According to r2SCAN+rVV10 with HSE06 band edges, cadmium selenide (11-20) [P63mc] with a Ba4As2O(001) [I4/mmm] overlayer has a VBO (film − the substrate) of 0.261 eV and a CBO (film − the substrate) of -0.0637 eV.